First-principles data

NbRu2Ni3Al4 (space group P4mm, No. 99) / GGA-PBEsol / density of electronic states g(E) within roughly 0.2 eV on either side of the Fermi level 0.581 states/eV per atom
L21 TiCo2Al / r²SCAN / Debye temperature (elastic) 601.9 K
Cs2PbCl2At2 (space group I4/mmm) / HSE / calculated band-gap energy 3.1 eV
HoFe3Zn2 (space group P6/mmm, No. 191) / LDA (VWN) / net magnetic moment μ 1.5 μB per atom
LiICl2 (space group P63/mmc, No. 194), at 1 GPa / r²SCAN / volume per atom 26 Å³/atom
Pb3NiN2O (space group P4/mmm, No. 123) / r²SCAN (remark: doubtful) / c-axis lattice parameter 8.884 Å
InAs (space group P63/mmc, No. 194) / MACE-MPA-0 (machine-learned potential) / C44 16.85 GPa / Poisson's ratio νH in the Hill approximation 0.371 / polycrystalline P-wave velocity 3.501 km s⁻¹ / transverse sound velocity vt of the polycrystalline aggregate 1.585 km s⁻¹ / Debye temperature (elastic) 184.3 K; vs experimental value: InAs (F-43m): Poisson's ratio = 0.28 (polycrystal), longitudinal speed of sound = 4.35 km/s, transverse speed of sound = 2.35 km/s, Debye temperature = 249 K (bulk value)
Fe4Ni5 (space group I4/mmm, No. 139) / GGA-PBEsol / minimum optical phonon frequency ω_min at the Γ point (imaginary modes negative) 156.8 cm^-1
CaK2Se2 (space group P-3m1), -0.8% biaxial strain in the (10-10) plane / r²SCAN / E_strained − E_unstrained 0.534 meV/atom / average in-plane normal stress (+ tensile, − compressive) -0.297 GPa
Pt6FeCo5 (space group Immm, No. 71) / r²SCAN (remark: doubtful: it includes the strain energy of another functional's geometry) / formation enthalpy -0.1 eV atom⁻¹
ordered Mg0.5Cd0.5Te (space group P4/mmm, No. 123) / GGA-PBEsol / C13 32.73 GPa / C33 94.40 GPa / C44 21.77 GPa / Poisson's ratio νH in the Hill approximation 0.297 / polycrystalline P-wave velocity 3.773 km s⁻¹ / transverse sound velocity vt of the polycrystalline aggregate 2.026 km s⁻¹
GaB2As2Sb (space group Imm2, No. 44), +1% biaxial strain in the (100) plane / r2SCAN+rVV10 / density of electronic states g(E) within roughly 0.2 eV on either side of the Fermi level 0.114 states/eV per atom / E_strained − E_unstrained 2.200 meV/atom / average in-plane normal stress (+ tensile, − compressive) 2.048 GPa
TaTiVHfS8 (space group P2/m) / rev-vdW-DF2 / volume per atom 19 Å³/atom
Cu2SnBi (space group P-3m1, No. 164), P-3m1 order with 25% unlike pairs / PET-OMat-S (machine-learned potential) / K0 67 GPa
ordered Rb3OCl0.5Br0.5 (space group Cmmm, No. 65) / r²SCAN / electron effective mass m* 0.38 m₀
SnGe5SeTe5 (space group Cm, No. 8), +3% uniaxial strain along [001] / r²SCAN (remark: doubtful: the cells may differ in a second way, such as a distortion that only some of them made, so their differences needn't come from the stated change) / a-axis length 22.44 Å / b-axis length 4.209 Å / ρ 6.026 g/cc / ⟨dNN⟩ 2.787 Å / shortest Sn–X distance (X in the first shell) 2.817 Å / maximum distance from Sn to its first-shell neighbors 3.349 Å